Simulation summary

Calculations on a scandium substitutional on tantalum in Aurivillius-phase SrBi2Ta2O9 (Cmc21, #36) (Δμ_i = 0 for all elements, relative to the elemental phases) with HSE (remark: a hybrid suits this metal reservoir poorly; not checked against measurements) yield a formation energy with Fermi level in mid gap of 1.37 eV, a most stable charge with Fermi level in mid gap of -2 e, a formation energy with Fermi level at valence band top (charge +2) of 1.31 eV, a formation energy with Fermi level at valence band top (charge +1) of 2.14 eV and a formation energy with Fermi level at valence band top (charge -2) of 5.13 eV.
Calculations on carbon at an interstitial site in ordered ZnSe0.25S0.75 (P-43m, #215) (ordered alloy, chemical potentials referenced to the elemental phases) with r2SCAN with HSE06 band edges (remark: a lower state may be missing; not checked against measurements) yield a formation energy with Fermi level in mid gap of 5.00 eV and a most stable charge with Fermi level in mid gap of 0.00 e.
Calculations on a hydrogen substitutional on arsenic in ordered AlSb0.75As0.25 (P-43m, #215) (ordered alloy, chemical potentials referenced to the elemental phases) with r2SCAN+rVV10 with HSE06 band edges (remark: not checked against measurements) yield a formation energy with Fermi level in mid gap of 3.79 eV and a most stable charge with Fermi level in mid gap of 0.00 e.
Calculations on I on Te's site in rhombohedral Bi2Te3 (R-3m) (on the 3a site with 6 Bi neighbours at a mean 3.27 Å, with the pure elements as reservoirs) with rev-vdW-DF2 with HSE06 band edges (remark: not checked against measurements) yield a formation energy with Fermi level in mid gap of -0.18 eV and a most stable charge with Fermi level in mid gap of 1 e.
With rev-vdW-DF2 with HSE06 band edges, we obtain for a magnesium substitutional on antimony in orthorhombic Sb2Se3 (Wyckoff position 4c, 6-fold coordinated by Se, mean distance 2.95 Å, elemental reservoirs) (remark: not checked against measurements) a formation energy with Fermi level in mid gap of -1.52 eV and a most stable charge with Fermi level in mid gap of -1 e.
With rev-vdW-DF2 with HSE06 band edges, we obtain for Cl on As's site in luzonite Ga3AlAs4 (P-43m) (an ordered alloy, with the pure elements as reservoirs) (remark: not checked against measurements) a formation energy with Fermi level in mid gap of 0.68 eV and a most stable charge with Fermi level in mid gap of 2 e.
With HSE, we obtain for a germanium substitutional on antimony in tellurantimony (Sb2Te3) (Δμ_i = 0 for all elements, relative to the elemental phases) (remark: an unsure finite-size correction; not checked against measurements) a formation energy with Fermi level in mid gap of -0.06 eV and a formation energy with Fermi level at valence band top (charge -1) of 0.17 eV.
With r2SCAN with HSE06 band edges, we obtain for a gold substitutional on zinc in ordered Mg0.25Zn0.75Se (P-43m, #215) (ordered alloy, chemical potentials referenced to the elemental phases) (remark: not checked against measurements) a formation energy with Fermi level in mid gap of 2.43 eV and a most stable charge with Fermi level in mid gap of -1 e.
Calculations on a bismuth substitutional on arsenic in ordered Ga0.875Al0.125As (F-43m, #216) (ordered alloy, 16e, Ga×4 at 2.46 Å on average, atoms exchanged with elemental reservoirs) with r2SCAN with HSE06 band edges (remark: not checked against measurements) yield a formation energy with Fermi level in mid gap of 1.34 eV and a most stable charge with Fermi level in mid gap of 0.00 e.
With rev-vdW-DF2 with HSE06 band edges, we obtain for a boron substitutional on selenium in paraguanajuatite (Bi2Se3) (Wyckoff 3a site with 6 Bi neighbours, mean distance 3.07 Å, chemical potentials set to the elemental phases) (remark: not checked against measurements) a formation energy with Fermi level in mid gap of 3.02 eV and a most stable charge with Fermi level in mid gap of 3 e.
With rev-vdW-DF2 with HSE06 band edges, we obtain for a cerium substitutional on aluminum in ordered In0.5Al0.5P (P-4m2, #115) (Δμ_i = 0 for all elements, relative to the elemental phases) (remark: not checked against measurements) a formation energy with Fermi level in mid gap of 0.80 eV and a most stable charge with Fermi level in mid gap of 0.00 e.
With r2SCAN with HSE06 band edges, we obtain for an yttrium substitutional on aluminum in Al7BN8 (Cm, #8) (ordered alloy, Wyckoff 4b, NN: 4 N, d_avg = 1.90 Å, Δμ_i = 0 vs. pure elements) (remark: not converged with the cell's size; not checked against measurements) a formation energy with Fermi level in mid gap of 1.23 eV.
Calculations on Ir on As's site in As2Se3 (C2/m) (on the 4i site with 6 Se neighbours at a mean 2.68 Å, with the pure elements as reservoirs) with rev-vdW-DF2 with HSE06 band edges (remark: not checked against measurements) yield a formation energy with Fermi level in mid gap of -0.26 eV and a most stable charge with Fermi level in mid gap of 0.00 e.
Calculations on a rhenium substitutional on yttrium in YAl3N4 (Cm, #8) (ordered alloy, chemical potentials referenced to the elemental phases) with rev-vdW-DF2 with HSE06 band edges (remark: not checked against measurements) yield a formation energy with Fermi level in mid gap of 3.62 eV and a most stable charge with Fermi level in mid gap of 1 e.
With HSE, we obtain for hydrogen at an interstitial site in ordered AlSb0.125As0.875 (F-43m, #216) (ordered alloy, chemical potentials referenced to the elemental phases) (remark: a lower state may be missing; not checked against measurements) a formation energy with Fermi level in mid gap of 1.05 eV, a most stable charge with Fermi level in mid gap of -1 e, a formation energy with Fermi level at valence band top (charge +1) of 0.54 eV and a formation energy with Fermi level at valence band top (charge -1) of 1.88 eV.
Calculations on a rhenium substitutional on aluminum in ordered Ga0.5Al0.5Sb (P-4m2, #115) (ordered alloy, chemical potentials referenced to the elemental phases) with r2SCAN+rVV10 with HSE06 band edges (remark: not checked against measurements) yield a formation energy with Fermi level in mid gap of 3.63 eV and a most stable charge with Fermi level in mid gap of 0.00 e.
With HSE, we obtain for a lithium substitutional on indium in ordered In0.125Al0.875N (Cm, #8) (ordered alloy, chemical potentials referenced to the elemental phases) (remark: not checked against measurements) a formation energy with Fermi level in mid gap of 1.02 eV, a most stable charge with Fermi level in mid gap of -2 e, a formation energy with Fermi level at valence band top (charge +4) of 1.93 eV, a formation energy with Fermi level at valence band top (charge +1) of 2.14 eV, a formation energy with Fermi level at valence band top (charge 0) of 2.66 eV and a formation energy with Fermi level at valence band top (charge -1) of 3.78 eV.
With r2SCAN with HSE06 band edges, we obtain for a palladium substitutional on indium in ordered In0.25Al0.75As (P-43m, #215) (ordered alloy, chemical potentials referenced to the elemental phases) (remark: not checked against measurements) a formation energy with Fermi level in mid gap of 2.01 eV and a most stable charge with Fermi level in mid gap of -1 e.
Calculations on a manganese substitutional on tellurium in alpha-TeO2 (Δμ_i = 0 for all elements, relative to the elemental phases) with r2SCAN with HSE06 band edges (remark: not checked against measurements) yield a formation energy with Fermi level in mid gap of -1.68 eV and a most stable charge with Fermi level in mid gap of -1 e.
Calculations on a calcium substitutional on barium in tetragonal BaTiO3 (P4mm, #99) (Δμ_i = 0 for all elements, relative to the elemental phases) with r2SCAN with HSE06 band edges (remark: the perfect host is probably unstable at 0 K; not checked against measurements) yield a formation energy with Fermi level in mid gap of 0.24 eV and a most stable charge with Fermi level in mid gap of 0.00 e.
Calculations on an iridium substitutional on zinc in inverse spinel Zn2SnO4 (P4122, #91) (Wyckoff 4a site with 6 O neighbours, mean distance 2.13 Å, chemical potentials set to the elemental phases) with HSE (remark: a hybrid suits this metal reservoir poorly; not checked against measurements) yield a formation energy with Fermi level in mid gap of 1.44 eV, a most stable charge with Fermi level in mid gap of 1 e, a formation energy with Fermi level at valence band top (charge +3) of -2.00 eV, a formation energy with Fermi level at valence band top (charge +2) of -1.67 eV and a formation energy with Fermi level at valence band top (charge +1) of -0.22 eV.
Calculations on gold at an interstitial site in Ta3N5 (Cmcm, #63) (Δμ_i = 0 for all elements, relative to the elemental phases) with rev-vdW-DF2 with HSE06 band edges (remark: a lower state may be missing; not checked against measurements) yield a formation energy with Fermi level in mid gap of 1.75 eV and a most stable charge with Fermi level in mid gap of 1 e.
Calculations on a sodium substitutional on silicon in zircon (ZrSiO4) (Δμ_i = 0 for all elements, relative to the elemental phases) with r2SCAN with HSE06 band edges (remark: not converged with the cell's size; an unsure finite-size correction; not checked against measurements) yield a formation energy with Fermi level in mid gap of 8.78 eV and a most stable charge with Fermi level in mid gap of -3 e.
Calculations on a gadolinium substitutional on strontium in cubic SrTiO3 (Pm-3m, #221) (Δμ_i = 0 for all elements, relative to the elemental phases) with rev-vdW-DF2 with HSE06 band edges (remark: the guest's 4f shell is frozen; not checked against measurements) yield a formation energy with Fermi level in mid gap of -1.77 eV and a most stable charge with Fermi level in mid gap of 1 e.
Calculations on an erbium substitutional on indium in ordered In0.75Al0.25As (P-43m, #215) (ordered alloy, chemical potentials referenced to the elemental phases) with r2SCAN+rVV10 with HSE06 band edges (remark: the guest's 4f shell is frozen; not checked against measurements) yield a formation energy with Fermi level in mid gap of -1.16 eV and a most stable charge with Fermi level in mid gap of 0.00 e.
Calculations on C on S's site in galena (PbS) (Fm-3m) (with the pure elements as reservoirs) with HSE (remark: not checked against measurements) yield a formation energy with Fermi level in mid gap of 5.42 eV, a most stable charge with Fermi level in mid gap of -2 e, a formation energy with Fermi level at valence band top (charge +4) of 5.19 eV, a formation energy with Fermi level at valence band top (charge +3) of 5.27 eV and a formation energy with Fermi level at valence band top (charge -2) of 6.22 eV.
With r2SCAN with HSE06 band edges, we obtain for a zinc substitutional on magnesium in MgAl2O4 spinel (Fd-3m, #227) (Δμ_i = 0 for all elements, relative to the elemental phases) (remark: not checked against measurements) a formation energy with Fermi level in mid gap of 2.48 eV and a most stable charge with Fermi level in mid gap of 0.00 e.
Calculations on Pd on Li's site in ferroelectric LiNbO3 (R3c) (with the pure elements as reservoirs) with rev-vdW-DF2 with HSE06 band edges (remark: not checked against measurements) yield a formation energy with Fermi level in mid gap of 4.17 eV and a most stable charge with Fermi level in mid gap of 3 e.
Calculations on palladium at an interstitial site in GeAsSe (Pnna, #52) (Δμ_i = 0 for all elements, relative to the elemental phases) with HSE (remark: a lower state may be missing; a hybrid suits this metal reservoir poorly; not checked against measurements) yield a formation energy with Fermi level in mid gap of 0.17 eV, a most stable charge with Fermi level in mid gap of 0.00 e, a formation energy with Fermi level at valence band top (charge +2) of -1.09 eV, a formation energy with Fermi level at valence band top (charge +1) of -0.64 eV and a formation energy with Fermi level at valence band top (charge 0) of 0.17 eV.
With rev-vdW-DF2 with HSE06 band edges, we obtain for nitrogen at an interstitial site in ordered GeSe0.75S0.25 (P-1, #2) (ordered alloy, chemical potentials referenced to the elemental phases) (remark: a lower state may be missing; not checked against measurements) a formation energy with Fermi level in mid gap of 2.06 eV and a most stable charge with Fermi level in mid gap of -1 e.
With rev-vdW-DF2 with HSE06 band edges, we obtain for a strontium substitutional on hafnium in ordered Hf0.5Zr0.5O2 (P21, #4) (ordered alloy, chemical potentials referenced to the elemental phases) (remark: not checked against measurements) a formation energy with Fermi level in mid gap of 3.77 eV and a most stable charge with Fermi level in mid gap of -2 e.
With rev-vdW-DF2 with HSE06 band edges, we obtain for a copper substitutional on tantalum in LiNbO3-type LiTaO3 (Δμ_i = 0 for all elements, relative to the elemental phases) (remark: not checked against measurements) a formation energy with Fermi level in mid gap of 9.88 eV and a most stable charge with Fermi level in mid gap of -2 e.